Task: estimate the HSE06+D3(BJ) result for C3H20N4O10 (Fmm2, orthorhombic) (at 2 GPa).
Answer: calculated minimum direct band gap 6.917 eV

Task: estimate the AM05 result for Ca5Bi2OSe (P4/mmm).
Answer: calculated minimum direct band gap 0.898 eV